First-principles data

DFT (r2SCAN) gives WB6 (space group Pmm2) a ΔEf of -0.06 eV per atom.
DFT (r2SCAN) predicts that CaC2As2 (space group P-1) (no spin) has a ΔEf of -0.46 eV per atom.
DFT (r2SCAN) predicts that YZn4Ge2 (space group P42/mnm) has a ΔEf of -0.27 eV per atom.
r2SCAN+U+rVV10 predicts that Fe3(HPO4)(H2PO4)(OH)6·6H2O (space group P1) has a ΔEf of -1.39 eV per atom.
DFT (r2SCAN) gives Ba3Ti2O7 (space group Fmm2) a ΔEf of -3.33 eV per atom.
hybrid DFT (HSE06) predicts that Te8O17F15 (space group P1) has a ΔEf of -1.33 eV per atom.
DFT (r2SCAN) gives Mg2CrO4 (space group Pbcm) a ΔEf of -2.42 eV per atom.
DFT (r2SCAN) gives Ga2ZrO3 (space group P21/c) a ΔEf of -2.42 eV per atom.
DFT (r2SCAN) gives TaCo4Ge4 (space group P21) a ΔEf of -0.08 eV per atom.
r2SCAN+rVV10 gives YSn2TaN4 (space group P-3m1) a ΔEf of -0.81 eV per atom.
DFT (r2SCAN) gives La2Zn2BN3 (space group Immm) a ΔEf of -1.12 eV per atom.
DFT (r2SCAN) predicts that K2NiAs2 (space group Cmcm) has a ΔEf of -0.54 eV per atom.
DFT (r2SCAN) gives indium antimonate (space group I41md) (no spin) a ΔEf of -1.68 eV per atom.
r2SCAN+U predicts that 6H-caesium manganese fluoride has a ΔEf of -3.02 eV per atom.
DFT (r2SCAN) gives Mn2Pd2AlGe (space group P4/mmm) a ΔEf of -0.50 eV per atom.
r2SCANh predicts that lithium tetrathioantimonate (space group Pmn21) has a ΔEf of -1.02 eV per atom.
r2SCAN+rVV10 predicts that ZnSnWSe5 (space group P1) has a ΔEf of -0.56 eV per atom.
DFT (r2SCAN) gives Cd3InCr8AsSe3S12 (space group Pm) a ΔEf of -0.92 eV per atom.
r2SCAN+U gives NiTaO4 (space group I41md) a ΔEf of -2.21 eV per atom.
DFT (r2SCAN) gives AuScO (space group P-1) a ΔEf of -2.36 eV per atom.
DFT (r2SCAN) gives Mo2SiO6 (space group P21/c) a ΔEf of -2.28 eV per atom.
DFT (r2SCAN) gives Sr2CuNiCoFeN4 (space group P1) a ΔEf of -0.31 eV per atom.
DFT (r2SCAN) predicts that ZrTaN3 (space group C2221) has a ΔEf of -1.53 eV per atom.
r2SCAN+rVV10 predicts that Tl2Sb4S (space group P-3m1) has a ΔEf of -0.15 eV per atom.
DFT (r2SCAN) gives Au2GaSi2 (space group P21/m) a ΔEf of -0.07 eV per atom.
r2SCAN+D4 predicts that TiHg2 (space group P6/mmm) has a ΔEf of 0.04 eV per atom.
DFT (r2SCAN) gives Pa2GaAs (space group Cmcm) a ΔEf of -0.67 eV per atom.
r2SCAN+rVV10 predicts that Ag3Ga2P3 (space group C2/m) has a ΔEf of -0.18 eV per atom.
DFT (r2SCAN) gives Sr3SnOS4 (space group Cmc21) a ΔEf of -2.01 eV per atom.
DFT (r2SCAN) predicts that InAl3S6 (space group P31) has a ΔEf of -1.12 eV per atom.
r2SCAN+rVV10 gives TeClF3 (space group P41) a ΔEf of -1.86 eV per atom.
r2SCAN+rVV10 gives FeBi (space group P-1) a ΔEf of 0.07 eV per atom.